Simulation summary

Task: estimate the r²SCAN result for BaSP2O8 (C2/m).
Answer: volume 13 Å³ per atom

Q: What does PBEsol give for SrZn2O3 (Immm)?
A: The static ε_r is 25.